Computed values

Calculations on the reaction Si-O-H* + SiH(NMe2)3 → Si-O-SiH(NMe2)2* + HNMe2 (next cycle's ligand exchange; following O-H* + SiCl4 → O-SiCl3* + HCl and then O-SiCl3* + H2O → O-SiCl2(OH)* + HCl and then O-SiCl2(OH)* + H2O → O-SiCl(OH)2* + HCl and then O-SiCl(OH)2* + H2O → O-Si(OH)3* + HCl; the grafted Si is bonded to one O of the surface) on α-cristobalite SiO2(101) with 4.9 single silanols per nm² (1.63 nm² cell) with HSE06-D3(BJ)//r2SCAN+rVV10 yield a theoretical gap of the thin slab with its surface states (before the step) of 7.65 eV, a highest occupied level of the slab (before the step, relative to vacuum) of -8.90 eV, a lowest unoccupied level of the slab (before the step, relative to vacuum) of -1.25 eV, a theoretical gap of the thin slab with its surface states (after the step, with any gaseous product gone) of 4.76 eV, a highest occupied level of the slab (after the step, with any gaseous product gone, relative to vacuum) of -6.06 eV and a lowest unoccupied level of the slab (after the step, with any gaseous product gone, relative to vacuum) of -1.29 eV.

With HSE06-D3(BJ)//r2SCAN+rVV10, we obtain for the etch step (*Ge)GeH3 + HCl(g) → *GeH + GeH3Cl(g) (HCl breaking the last Ge-Ge back bond) on Ge(111) with a single hydrogen atom chemisorbed on each first-layer germanium atom (cell area 1.25 nm²) (remark: its k-points omit Γ, so the gap may be too wide) a theoretical gap of the thin slab with its surface states (before the step) of 1.82 eV, a highest occupied level of the slab (before the step, relative to vacuum) of -4.85 eV, a lowest unoccupied level of the slab (before the step, relative to vacuum) of -3.04 eV, a theoretical gap of the thin slab with its surface states (at the transition state) of 1.80 eV, a theoretical gap of the thin slab with its surface states (after the step, with any gaseous product gone) of 1.82 eV and a highest occupied level of the slab (after the step, with any gaseous product gone, relative to vacuum) of -4.87 eV.

With HSE06-D3(BJ)//r2SCAN+rVV10, we obtain for the reaction SnCl3* → SnCl2* + Cl* (decomposition of an adsorbed fragment; the group's Cl moves to a surface Si atom that is three or more bonds from its site, and its Sn atom bonds to a surface Si atom that is three or more bonds from its site) at neighbouring atoms of two dimers in one row (Si-SnCl3 and Si-Cl) on otherwise clean Si(001)-2×1 (2.36 nm² cell) (remark: a state with two lone dangling bonds may have a lower, spin-polarized form; its k-points omit Γ, so the gap may be too wide; the surface rearranged as it relaxed) a theoretical gap of the thin slab with its surface states (with the products adsorbed) of 1.04 eV.